Cu2NiSnO4 (P2/m), cobalt-for-copper substitution (site 2 of 2), x_Co = 6.25%
functional: PBEsol+U
total magnetization of the cell: 18 μ_B
largest local spin magnetic moment μ_spin: 2.090 μ_B

WPdNi4 (F-43m), neutral nickel-on-palladium antisite defect, relative to the pure elements, supercell of 24 atoms
functional: r2SCAN
ΔEf: 0.46 eV

In3Te(001) slab (Pnma), 6.5 Å thick film
functional: PBEsol
surface energy per unit area: 0.30 J/m^2

HfPdSb (Pnma), (010) surface, 4.4 Å film
functional: BLYP
remark: doubtful: it includes the strain energy of another functional's geometry
surface energy per unit area: 0.28 J/m^2

Ti8Nb(110) slab (I4/mmm), 18.4 Å thick film
functional: r2SCAN
mean NN distance: 2.835 Å
z_max − z_min of the slab's atomic positions: 16.30 Å
minimum distance between any two atoms: 2.766 Å

InBiO2 (P63/mmc)
functional: HSE06
mean density of states in a window of roughly ±0.2 eV centred on EF: 0.123 states/eV per atom

Ta7Nb9 (Pm-3m), neutral vacancy on the tantalum sublattice (site 1 of 3), supercell size: 32 atoms
functional: r2SCAN+SOC
mean density of states in a window of roughly ±0.4 eV centred on EF: 1.163 states/eV per atom

MgPd2As(001) slab (Cmcm), 3.6 Å thick film
functional: r2SCAN
mean density of states in a window of roughly ±0.2 eV centred on EF: 0.315 states/eV per atom

VSn3SSe7 (Cm), sheet, 1 layer
functional: r2SCAN+D3(BJ)
remark: doubtful: it includes the strain energy of another functional's geometry
enthalpy of formation: -0.41 eV atom⁻¹

CoSeS (P3m1)
functional: TM
calculated energy gap: 0.00 eV

V2Se3SN6Cl4 (P1)
functional: r2SCAN+D3(BJ)
remark: doubtful
electron effective mass: 3.14 mₑ

Pd2Te(001) slab (I4/mmm), 16.5 Å thick film
functional: r2SCAN
surface energy per unit area: 1.13 J/m^2

TaMoSe3Te (Cm), two-dimensional crystal, N = 2 layers
functional: MS-B86bl
E_vac − EF: 5.04 eV

BaNiGa2(001) slab (Cmcm), 3.5 Å thick film
functional: PET-OMat-S (machine-learned potential)
surface energy per unit area: 0.79 J/m^2

TiZnIn2 (P4/mmm)
functional: PBEsol+DMFT
largest screened d-shell local moment in the paramagnetic phase: 0.151 μ_B
largest instantaneous d-shell magnetic moment: 1.708 μ_B

Ti2CSb(11-20) slab (R-3m), 8.0 Å thick film
functional: r2SCAN
calculated energy gap: 0.00 eV

cadmium metagermanate perovskite, gallium-for-germanium substitution, substitution level 1/8
functional: PBEsol
remark: doubtful
total magnetization of the cell: 0.393 μ_B
largest local spin magnetic moment μ_spin: 0.019 μ_B

HfRh3Ge2 (P63/mmc), neutral Rh interstitial, 36-atom cell
functional: rMS-RPBEl
mean density of states in a window of roughly ±0.4 eV centred on EF: 0.372 states/eV per atom

TiTaSb (I4/mmm)
functional: r2SCAN
atomic volume: 19.4 Å^3/atom

Mg15Si (P-6m2), neutral vacancy on the magnesium sublattice (site 5 of 5), Si-rich environment, 48 atoms per supercell
functional: OFR2
remark: doubtful: it includes the strain energy of another functional's geometry
ΔEf: 0.79 eV

GaVO4 (Cmcm), (110) surface, 13.8 Å film
functional: PBEsol
electron affinity χ: 3.88 eV

Zr4O4TeS3 (I4mm)
functional: r2SCAN+D3(BJ)
remark: doubtful: the cell and its end members may not have kept one structure
energy relative to the composition-weighted average of ZrOTe and ZrOS in their P4/nmm forms: 70.88 meV/atom

SrGeF6 (Fm-3m), (110) surface, 11.9 Å film
functional: HSE06
electron affinity χ: 2.69 eV

Y3RhSi3 (P-1), neutral Y vacancy (16-fold site), 28-atom cell
functional: r2SCAN
mean density of states in a window of roughly ±0.4 eV centred on EF: 0.558 states/eV per atom

BaCo2Si2, film, in (101) orientation,, thickness: approx. 11 Å, indexing: ordered cell, substitution: Pb for outermost Si
functional: HSE06
E_vac − EF: 3.88 eV

L21 MnCo2Sn, copper-for-cobalt substitution, substitution level 1/16
functional: r2SCAN
unit-cell edge length a: 5.974 Å
avg. dopant–NN distance (8 neighbors): 2.637 Å
volumetric strain based on volume per atom: 1.188 %

Y2PTe (R3m), sulfur-for-phosphorus substitution, x_S = 14.3%
functional: optB88-vdW
mean density of states in a window of roughly ±0.4 eV centred on EF: 0.432 states/eV per atom

PtNiCu2Al6 (Cm), iridium-for-platinum substitution, substitution level 1/4
functional: r2SCAN+rVV10
remark: doubtful: it includes the strain energy of another functional's geometry
substitution energy: 0.01 eV

Hf4TeS3H4Br4 (R3m)
functional: rev-vdW-DF2
atomic volume: 18.6 Å^3/atom

TaNb3Co6Cu2 (Cm), neutral tantalum-on-niobium antisite defect (next to 10 Co, 2 Cu, 3 Nb and 1 Ta), supercell size: 36 atoms
functional: r2SCAN
mean radial shift ⟨Δr⟩ of the defect's first neighbours (negative if inward): -0.005 Å

InAlTe3 (Cmc21)
functional: r2SCAN+D3(BJ)-ATM
electron effective mass: 0.52 mₑ

potassium uranate (Cmmm), niobium-for-uranium substitution, x_Nb = 25%
functional: HSE06
calculated largest energy gap near the Fermi level: 2.969 eV
calculated energy gap between occupied and unoccupied states: 0.569 eV
total magnetization of the cell: 1 μ_B
largest local spin magnetic moment μ_spin: 0.279 μ_B